Simulation summary

Within DFT (PBE), CrN4NbTa2 (P3m1) (+1.2% biaxial strain in the (0001) plane) (remark: doubtful) is found to have a strain along the (0001) plane normal of -1.190 %. Cd4O8SiSn (C2/m) was studied in HSE06@PBE, where its computed E_gap equals 1.81 eV. Within PET-OMat-S (machine-learned potential), B2C2CdMg (Pmm2) (remark: doubtful: it relaxed to a cell whose proportions differ from the given one's by over 8%; without LO-TO splitting) is found to have an ω_max(Γ) of 1263 cm-1. Within rev-vdW-DF2, Br2GeLa2 (R-3m) (remark: without LO-TO splitting) is found to have an ω_max(Γ) of 183 cm-1.